Computed values

Task: estimate the binary-encounter-Bethe (BEB) theory on G0W0 levels//ωB97X-D3(BJ) result for gaseous BH (name: boron monohydride) (remark: not checked against measurements).
Answer: electron-impact ionization rate coefficient (Maxwellian electrons, kT = 2 eV) 1.7e-16 m³/s, electron-impact ionization rate coefficient (Maxwellian electrons, kT = 3 eV) 1.1e-15 m³/s, electron-impact ionization rate coefficient (Maxwellian electrons, kT = 5 eV) 6e-15 m³/s and electron-impact ionization rate coefficient (Maxwellian electrons, kT = 10 eV) 2.6e-14 m³/s

Task: estimate the binary-encounter-Bethe (BEB) theory on G0W0 levels//ωB97X-D3(BJ) result for gaseous Fe(OH)2 (name: dihydroxoiron) (remark: not checked against measurements).
Answer: electron-impact ionization rate coefficient (Maxwellian electrons, kT = 2 eV) 1.7e-16 m³/s, electron-impact ionization rate coefficient (Maxwellian electrons, kT = 3 eV) 1.4e-15 m³/s, electron-impact ionization rate coefficient (Maxwellian electrons, kT = 5 eV) 9.6e-15 m³/s and electron-impact ionization rate coefficient (Maxwellian electrons, kT = 10 eV) 5e-14 m³/s

Q: What does binary-encounter-Bethe (BEB) theory on G0W0 levels//ωB97X-D3(BJ) give for gaseous Ga(OEt)2 (name: diethoxogallium) (remark: not checked against measurements)?
A: The electron-impact ionization rate coefficient (Maxwellian electrons, kT = 2 eV) is 4.4e-16 m³/s, the electron-impact ionization rate coefficient (Maxwellian electrons, kT = 3 eV) is 3.5e-15 m³/s, the electron-impact ionization rate coefficient (Maxwellian electrons, kT = 5 eV) is 2.3e-14 m³/s and the electron-impact ionization rate coefficient (Maxwellian electrons, kT = 10 eV) is 1.2e-13 m³/s.

Q: What does binary-encounter-Bethe (BEB) theory on G0W0 levels//ωB97X-D3(BJ) give for gaseous SbO2F (name: fluorodioxoantimony) (remark: not checked against measurements)?
A: The electron-impact ionization rate coefficient (Maxwellian electrons, kT = 2 eV) is 7.5e-17 m³/s, the electron-impact ionization rate coefficient (Maxwellian electrons, kT = 3 eV) is 8.6e-16 m³/s, the electron-impact ionization rate coefficient (Maxwellian electrons, kT = 5 eV) is 7.1e-15 m³/s and the electron-impact ionization rate coefficient (Maxwellian electrons, kT = 10 eV) is 4.4e-14 m³/s.

Q: What does binary-encounter-Bethe (BEB) theory on G0W0 levels//ωB97X-D3(BJ) give for gaseous TeCl(OMe) (name: chloro(methoxo)tellurium) (remark: not checked against measurements)?
A: The electron-impact ionization rate coefficient (Maxwellian electrons, kT = 2 eV) is 6e-16 m³/s, the electron-impact ionization rate coefficient (Maxwellian electrons, kT = 3 eV) is 3.9e-15 m³/s, the electron-impact ionization rate coefficient (Maxwellian electrons, kT = 5 eV) is 2.2e-14 m³/s and the electron-impact ionization rate coefficient (Maxwellian electrons, kT = 10 eV) is 1e-13 m³/s.

Q: What does binary-encounter-Bethe (BEB) theory on G0W0 levels//ωB97X-D3(BJ) give for gaseous In(AsH3) (name: (arsine)indium) (remark: not checked against measurements)?
A: The electron-impact ionization rate coefficient (Maxwellian electrons, kT = 2 eV) is 3.4e-15 m³/s, the electron-impact ionization rate coefficient (Maxwellian electrons, kT = 3 eV) is 1.2e-14 m³/s, the electron-impact ionization rate coefficient (Maxwellian electrons, kT = 5 eV) is 3.9e-14 m³/s and the electron-impact ionization rate coefficient (Maxwellian electrons, kT = 10 eV) is 1.2e-13 m³/s.

Q: What does binary-encounter-Bethe (BEB) theory on G0W0 levels//ωB97X-D3(BJ) give for gaseous HSCH2CH2SH (name: 1,2-ethanedithiol) (remark: not checked against measurements)?
A: The electron-impact ionization rate coefficient (Maxwellian electrons, kT = 2 eV) is 5e-16 m³/s, the electron-impact ionization rate coefficient (Maxwellian electrons, kT = 3 eV) is 3.7e-15 m³/s, the electron-impact ionization rate coefficient (Maxwellian electrons, kT = 5 eV) is 2.2e-14 m³/s and the electron-impact ionization rate coefficient (Maxwellian electrons, kT = 10 eV) is 1.1e-13 m³/s.

Task: estimate the binary-encounter-Bethe (BEB) theory on G0W0 levels//ωB97X-D3(BJ) result for gaseous AlH3(CO) (name: carbonyltrihydridoaluminium) (remark: not checked against measurements).
Answer: electron-impact ionization rate coefficient (Maxwellian electrons, kT = 2 eV) 1.9e-16 m³/s, electron-impact ionization rate coefficient (Maxwellian electrons, kT = 3 eV) 1.6e-15 m³/s, electron-impact ionization rate coefficient (Maxwellian electrons, kT = 5 eV) 1.1e-14 m³/s and electron-impact ionization rate coefficient (Maxwellian electrons, kT = 10 eV) 5.5e-14 m³/s

Task: estimate the binary-encounter-Bethe (BEB) theory on G0W0 levels//ωB97X-D3(BJ) result for gaseous HfCl3(OH) (name: trichloro(hydroxo)hafnium) (remark: not checked against measurements).
Answer: electron-impact ionization rate coefficient (Maxwellian electrons, kT = 2 eV) 2.4e-16 m³/s, electron-impact ionization rate coefficient (Maxwellian electrons, kT = 3 eV) 2.6e-15 m³/s, electron-impact ionization rate coefficient (Maxwellian electrons, kT = 5 eV) 2e-14 m³/s and electron-impact ionization rate coefficient (Maxwellian electrons, kT = 10 eV) 1.1e-13 m³/s

Q: What does binary-encounter-Bethe (BEB) theory on G0W0 levels//ωB97X-D3(BJ) give for gaseous BPhCl2 (name: dichloro(phenyl)borane) (remark: not checked against measurements)?
A: The electron-impact ionization rate coefficient (Maxwellian electrons, kT = 2 eV) is 5.4e-16 m³/s, the electron-impact ionization rate coefficient (Maxwellian electrons, kT = 3 eV) is 4.5e-15 m³/s, the electron-impact ionization rate coefficient (Maxwellian electrons, kT = 5 eV) is 3e-14 m³/s and the electron-impact ionization rate coefficient (Maxwellian electrons, kT = 10 eV) is 1.6e-13 m³/s.

Task: estimate the binary-encounter-Bethe (BEB) theory on Hartree-Fock orbitals with an ωB97M-V threshold result for gaseous MnO(OH)2 (name: dihydroxooxomanganese) (remark: not checked against measurements; its ionization threshold is unsure).
Answer: electron-impact ionization rate coefficient (Maxwellian electrons, kT = 2 eV) 7.3e-17 m³/s, electron-impact ionization rate coefficient (Maxwellian electrons, kT = 3 eV) 7.7e-16 m³/s and electron-impact ionization rate coefficient (Maxwellian electrons, kT = 5 eV) 6.3e-15 m³/s

Task: estimate the binary-encounter-Bethe (BEB) theory on G0W0 levels//ωB97X-D3(BJ) result for gaseous Hf(OMe)4(PH3) (name: tetramethoxo(phosphine)hafnium) (remark: not checked against measurements).
Answer: electron-impact ionization rate coefficient (Maxwellian electrons, kT = 2 eV) 7.5e-16 m³/s, electron-impact ionization rate coefficient (Maxwellian electrons, kT = 3 eV) 6.1e-15 m³/s, electron-impact ionization rate coefficient (Maxwellian electrons, kT = 5 eV) 3.9e-14 m³/s and electron-impact ionization rate coefficient (Maxwellian electrons, kT = 10 eV) 2e-13 m³/s

Q: What does binary-encounter-Bethe (BEB) theory on G0W0 levels//ωB97X-D3(BJ) give for gaseous GeMe2I2 (name: diiododimethylgermane) (remark: not checked against measurements)?
A: The electron-impact ionization rate coefficient (Maxwellian electrons, kT = 2 eV) is 1e-15 m³/s, the electron-impact ionization rate coefficient (Maxwellian electrons, kT = 3 eV) is 7.2e-15 m³/s, the electron-impact ionization rate coefficient (Maxwellian electrons, kT = 5 eV) is 4.1e-14 m³/s and the electron-impact ionization rate coefficient (Maxwellian electrons, kT = 10 eV) is 1.8e-13 m³/s.

Q: What does binary-encounter-Bethe (BEB) theory on G0W0 levels//ωB97X-D3(BJ) give for gaseous [ZnCl2]2 (name: zinc dichloride dimer) (remark: not checked against measurements)?
A: The electron-impact ionization rate coefficient (Maxwellian electrons, kT = 2 eV) is 2.6e-16 m³/s, the electron-impact ionization rate coefficient (Maxwellian electrons, kT = 3 eV) is 2.7e-15 m³/s, the electron-impact ionization rate coefficient (Maxwellian electrons, kT = 5 eV) is 2e-14 m³/s and the electron-impact ionization rate coefficient (Maxwellian electrons, kT = 10 eV) is 1.1e-13 m³/s.

Task: estimate the binary-encounter-Bethe (BEB) theory on G0W0 levels//ωB97X-D3(BJ) result for gaseous 4-CF3C6H4NH2 (name: 4-(trifluoromethyl)aniline) (remark: not checked against measurements).
Answer: electron-impact ionization rate coefficient (Maxwellian electrons, kT = 2 eV) 5.4e-16 m³/s, electron-impact ionization rate coefficient (Maxwellian electrons, kT = 3 eV) 3.8e-15 m³/s, electron-impact ionization rate coefficient (Maxwellian electrons, kT = 5 eV) 2.4e-14 m³/s and electron-impact ionization rate coefficient (Maxwellian electrons, kT = 10 eV) 1.3e-13 m³/s

Q: What does binary-encounter-Bethe (BEB) theory on Hartree-Fock orbitals with an ωB97M-V threshold give for gaseous LaEt3 (name: triethyllanthanum) (remark: not checked against measurements)?
A: The electron-impact ionization rate coefficient (Maxwellian electrons, kT = 2 eV) is 1.8e-15 m³/s, the electron-impact ionization rate coefficient (Maxwellian electrons, kT = 3 eV) is 9.6e-15 m³/s, the electron-impact ionization rate coefficient (Maxwellian electrons, kT = 5 eV) is 4.5e-14 m³/s and the electron-impact ionization rate coefficient (Maxwellian electrons, kT = 10 eV) is 1.9e-13 m³/s.